First-principles data

Crystal & Space group & Method & Result \\
\hline
Al₃Pt₄Sc₂ & Cmce & DFT (r2SCAN) & resistivity–mean free path product along the worst axis 27.4 ×10⁻¹⁶ Ω m² \\
Hf2Co3Ru & R-3m & DFT (r2SCAN) & resistivity–mean free path product along the worst axis 12.8 ×10⁻¹⁶ Ω m²; transport spin polarization Pt 31 % \\
Y₄CTe₂S & P2/m & DFT (r2SCAN) & resistivity–mean free path product along the worst axis 70.1 ×10⁻¹⁶ Ω m² \\
TiCu6Zn5 & Cmmm & DFT (r2SCAN) & resistivity–mean free path product along the worst axis 27.1 ×10⁻¹⁶ Ω m² \\
MnVNb & Imma & DFT (r2SCAN) & resistivity–mean free path product along the worst axis 24.7 ×10⁻¹⁶ Ω m² \\
CuMg₇ & P6̄m2 & DFT (r2SCAN) & resistivity–mean free path product along the worst axis 13.5 ×10⁻¹⁶ Ω m² \\
Sr2RhPt3Sn4 & P-4m2 & DFT (r2SCAN) & resistivity–mean free path product along the worst axis 54.2 ×10⁻¹⁶ Ω m² \\
AlIn₂Ag₄Sr & R3̄m & DFT (r2SCAN) & resistivity–mean free path product along the worst axis 46.0 ×10⁻¹⁶ Ω m² \\
Pd₂Ca₃P₄ & C2/m & DFT (r2SCAN) & resistivity–mean free path product along the worst axis 63.6 ×10⁻¹⁶ Ω m² \\
Al₂ZnZr₃ & P4/mmm & DFT (r2SCAN) & resistivity–mean free path product along the worst axis 23.3 ×10⁻¹⁶ Ω m² \\
Ag₄Zr₃ & I4/mmm & DFT (r2SCAN) & resistivity–mean free path product along the worst axis 44.5 ×10⁻¹⁶ Ω m² \\
Pd₂ZrMg₂ & Cmmm & DFT (r2SCAN) & resistivity–mean free path product along the worst axis 11.5 ×10⁻¹⁶ Ω m² \\
Sn₂Ga₂Ca₃ & Immm & DFT (r2SCAN) & resistivity–mean free path product along the worst axis 147 ×10⁻¹⁶ Ω m² \\
AgCu₃ & Pmmm & DFT (r2SCAN) & resistivity–mean free path product along the worst axis 8.42 ×10⁻¹⁶ Ω m² \\
Pd₃MgSr₂As₄ & P4̄m2 & DFT (r2SCAN) & resistivity–mean free path product along the worst axis 59.1 ×10⁻¹⁶ Ω m² \\
Sn₅Ga₂La₄ & P2/m & DFT (r2SCAN) & resistivity–mean free path product along the worst axis 42.5 ×10⁻¹⁶ Ω m² \\
TmWC2 & Pnma & DFT (r2SCAN) & resistivity–mean free path product along the worst axis 31.3 ×10⁻¹⁶ Ω m² \\
Ag3HgCl6 & P21/c & r²SCAN+rVV10 & resistivity–mean free path product along the worst axis 404 ×10⁻¹⁶ Ω m² \\
Ni₂Mg₄Y & P4₂/mnm & DFT (r2SCAN) & resistivity–mean free path product along the worst axis 17.6 ×10⁻¹⁶ Ω m² \\
Zr6MoBi2 & P-62m & DFT (r2SCAN) & resistivity–mean free path product along the worst axis 42.5 ×10⁻¹⁶ Ω m² \\
InZnCu₆ & Pmm2 & DFT (r2SCAN) & resistivity–mean free path product along the worst axis 9.78 ×10⁻¹⁶ Ω m² \\
Ca2AgAu & Amm2 & DFT (r2SCAN) & resistivity–mean free path product along the worst axis 18.7 ×10⁻¹⁶ Ω m² \\
GaAgTi₄C₂ & P6₃/mmc & DFT (r2SCAN) & resistivity–mean free path product along the worst axis 58.3 ×10⁻¹⁶ Ω m²; transport spin polarization Pt 5 % \\
CuPtYSi₂ & P4/nmm & DFT (r2SCAN) & resistivity–mean free path product along the worst axis 21.5 ×10⁻¹⁶ Ω m² \\